Computed values

formula & space group & case & theory & remark & surface energy [J/m2] & lab value \\
\hline
monoclinic RbZnInAs$_2$(100) surface & C2/m, no. 12 & thickness t = 6.7 Å & r2SCAN+D4+SOC & doubtful: it includes the strain energy of another functional's geometry & 0.43 & - \\
CaMnRuGe2 & I-4m2 & (100) surface, 6.0 Å film & PET-OMat-S (machine-learned potential) & - & 1.39 & - \\
rhombohedral In$_2$Al$_3$P$_3$Sb$_2$(11-20) surface & R3m, no. 160 & thickness t = 6.2 Å & HISS & doubtful: it includes the strain energy of another functional's geometry & 0.68 & - \\
hexagonal Fe$_3$Al$_2$Ge(10-10) surface & P6$_3$/mmc, no. 194 & thickness t = 12.6 Å & SevenNet-0 (machine-learned potential) & - & 1.78 & - \\
NbMoO4 & I-4m2 & (100) surface, 4.0 Å film & r²SCAN & - & 1.07 & - \\
orthorhombic Sc$_2$BiSbO$_8$(100) surface & Cmmm, no. 65 & thickness t = 10.0 Å & HISS & doubtful: it includes the strain energy of another functional's geometry & 2.31 & - \\
orthorhombic Ca$_2$Cu$_3$O$_5$(100) surface & Cmmm, no. 65 & thickness t = 5.8 Å & SevenNet-l3i5 (machine-learned potential) & - & 0.97 & - \\
rhombohedral Hf$_2$Ti$_2$C$_3$N(11-20) surface & R-3m, no. 166 & thickness t = 7.9 Å & HISS & doubtful: it includes the strain energy of another functional's geometry & 3.61 & - \\
tetragonal Pu$_2$Ni$_2$In(100) surface & P4/mbm, no. 127 & thickness t = 10.6 Å & HSEsol & not the ground state; doubtful: it includes the strain energy of another functional's geometry & 1.35 & - \\
Au & R-3m & (0001) surface, 4.8 Å film & r2SCAN+SOC & - & 0.87 & Au (Fm-3m): mean surface energy = 1.35 J/m² (solid-vapor interface) \\
monoclinic CoGe$_2$ (cobalt digermanide) & C2/m, no. 12 & (100)-oriented surface, thickness t = 10.8 Å & DFT-LDA & doubtful: it includes the strain energy of another functional's geometry & 1.36 & - \\
ZnSe & P42/mnm & (001) surface, 12.0 Å film & GGA-PBEsol & - & 0.41 & ZnSe (F-43m): surface energy = 0.6 J/m² ((110) face, fracture energy, fracture experiments) \\
tetragonal KNaCdSnS$_4$(100) surface & I-4, no. 82 & thickness t = 7.0 Å & SCAN+rVV10 & doubtful: it includes the strain energy of another functional's geometry & 0.40 & - \\
orthorhombic MoPd$_2$(100) surface & Cmcm, no. 63 & thickness t = 16.4 Å & MACE-MPA-0 (machine-learned potential) & - & 1.90 & - \\
orthorhombic TiVO$_4$(010) surface & Imm2, no. 44 & thickness t = 5.6 Å & GGA-PBEsol & - & 0.65 & - \\
tetragonal ordered LaSe$_{0.8}$S$_{0.2}$(100) surface & I4/mmm, no. 139 & thickness t = 8.5 Å & PET-OMat-S (machine-learned potential) & - & 0.83 & - \\
RhO2 & Pa-3 & (110) surface, 3.4 Å film & MACE-MPA-0 (machine-learned potential) & - & 1.27 & - \\
Pt5AgZn6 & Cmmm & (010) surface, 18.0 Å film & r²SCAN & - & 1.68 & - \\
hexagonal La$_6$IrSn$_2$(10-10) surface & P-62m, no. 189 & thickness t = 7.3 Å & HSE & doubtful: it includes the strain energy of another functional's geometry & 0.84 & - \\
tetragonal Au$_5$AgZn$_4$(110) surface & P4/mmm, no. 123 & thickness t = 8.6 Å & GGA-PBEsol & - & 1.04 & - \\
YRh2Zn2 & P4/mbm & (100) surface, 7.2 Å film & GGA-PBEsol & - & 1.88 & - \\
tetragonal Pt (platinum) & I4/mmm, no. 139 & (110)-oriented surface, thickness t = 7.1 Å & MEAM (force field) & - & 1.14 & Pt (Fm-3m): mean surface energy = 2.28 J/m² (at the melting point) \\
orthorhombic TiNbMoCo(010) surface & Imm2, no. 44 & thickness t = 8.5 Å & WC & doubtful: it includes the strain energy of another functional's geometry & 2.38 & - \\
rhombohedral Pb$_2$CGe(11-20) surface & R3m, no. 160 & thickness t = 8.1 Å & GGA-PBEsol & - & -0.15 & - \\